ordered Zr0.5Ti0.5SSe, 2D sheet, uniaxially strained by +1% along a shortest lattice vector by DFT-PBE => strain energy 0.616 meV/atom, σ_2D (uniaxial, tensile positive) 0.619 N/m